ordered Mg0.5Cd0.5Te0.25Se0.75 (space group C2), Li_Mg by r²SCAN+rVV10, against HSE06's band edges → depth ΔE of the deepest defect level from the closer of Ec and Ev 0.68 eV, EA − EV 0.68 eV, classical capture barrier height in the configuration coordinate diagram 0.80 eV, photon energy at the acceptor emission maximum 1.23 eV
SnO (space group Pmn2_1), In_Sn by r²SCAN+rVV10, against HSE06's band edges → depth ΔE of the deepest defect level from the closer of Ec and Ev 0.93 eV, dopant acceptor ionisation energy from the valence-band edge 0.93 eV
ordered In0.25Ga0.75N (space group Cm), Cd_Ga by r²SCAN, against HSE06's band edges → depth ΔE of the deepest defect level from the closer of Ec and Ev 0.45 eV, EA − EV for Cd 0.45 eV
ordered Hf0.5Ti0.5O2 (space group P-1), Mg_i by r²SCAN, against HSE06's band edges → depth ΔE of the deepest defect level from the closer of Ec and Ev 1.08 eV
Ga2Ca3P4 (space group C2/c), H_i by r²SCAN+rVV10, against HSE06's band edges → depth ΔE of the deepest defect level from the closer of Ec and Ev 0.46 eV, donor CTL below the CB minimum 1.21 eV, EA − EV 0.46 eV, defect formation energy of interstitial hydrogen in the +1 charge state for EF at the top of the valence band 0.88 eV
Cu3PSe2S2 (space group Pmn2_1), As_Se by r²SCAN, against HSE06's band edges → depth ΔE of the deepest defect level from the closer of Ec and Ev 0.64 eV, EA − EV 0.94 eV, classical capture barrier height in the configuration coordinate diagram 1.87 eV, photon energy at the acceptor emission maximum 0.84 eV
ordered Mg0.25Zn0.75Se (space group P-43m), Li_Zn by r²SCAN, against HSE06's band edges → depth ΔE of the deepest defect level from the closer of Ec and Ev 0.40 eV, EA − EV 0.40 eV
Al17O21N3 (space group P1), Be_Al by r²SCAN, against HSE06's band edges → depth ΔE of the deepest defect level from the closer of Ec and Ev 2.39 eV, EA − EV 2.39 eV, classical capture barrier height in the configuration coordinate diagram 0.65 eV, photon energy at the acceptor emission maximum 1.98 eV
ordered Hg0.5Cd0.5O (space group C2/m), vanadium atom occupying a Cd lattice site by r²SCAN, against HSE06's band edges → depth ΔE of the deepest defect level from the closer of Ec and Ev 0.66 eV
2H-WSe2, As_Se by a hydrogen-like model (on r²SCAN+rVV10's band mass) (remark: a hydrogen-like estimate) → depth ΔE of the deepest defect level from the closer of Ec and Ev 0.09 eV, dopant acceptor ionisation energy from the valence-band edge 0.09 eV
SnGe2O6 (space group C2/c), Cu_i by r²SCAN, against HSE06's band edges → depth ΔE of the deepest defect level from the closer of Ec and Ev 1.70 eV
ordered Mg0.25Cd0.75Te (space group P-43m), H_i by r²SCAN+rVV10, against HSE06's band edges → depth ΔE of the deepest defect level from the closer of Ec and Ev 0.86 eV, donor CTL below the CB minimum 0.86 eV, EA − EV 1.14 eV, defect formation energy of interstitial hydrogen in the +1 charge state for EF at the top of the valence band 1.07 eV